When the reaction C8H17S* + H2O → OctSH + OH* at a full inhibitor layer of 1-octanethiol (bound by OctSH → C8H17S* + ½ H2; 6.1 per nm²) on pristine W(110) (1.48 nm² surface unit cell, gas-phase pressure of 10 Pa) is calculated with transition-state theory on optB88-vdW//r²SCAN+rVV10 (remark: r2SCAN+rVV10 missed its lab check on layers' densities and losses; a higher saddle may lie on the way; other bonds change too), the log10 of the site-normalised net rate (s⁻¹) at 150 °C, parallel reactions not considered is -22.1, the log10 of the site-normalised net rate (s⁻¹) at 250 °C, parallel reactions not considered is -16.2, the log10 of the site-normalised net rate (s⁻¹) at 350 °C, parallel reactions not considered is -12.3 and the log10 of the site-normalised net rate (s⁻¹) at 450 °C, parallel reactions not considered is -9.4. We ran transition-state theory on r²SCAN+rVV10 on the reaction [C8H18O3P]* + Mo(CO)6 → [C8H18O3P]Mo(CO)5* + CO at a full inhibitor layer of octylphosphonic acid (bound by OctPO3H2 → PC8H18O3* + ½ H2; 5.9 per nm²), less one molecule per cell, on pristine Mo(110) (1.54 nm² surface unit cell, gas-phase pressure of 10 Pa) (remark: not checked against measurements; from a constrained structure, not a true saddle; the final products' energy is unknown; the reference layer relaxed to a lower form; with estimated vibrations) and found that its log10 of the site-normalised net rate (s⁻¹) at 150 °C, parallel reactions not considered is -64.4, its log10 of the site-normalised net rate (s⁻¹) at 250 °C, parallel reactions not considered is -52.8 and its log10 of the site-normalised net rate (s⁻¹) at 350 °C, parallel reactions not considered is -44.9.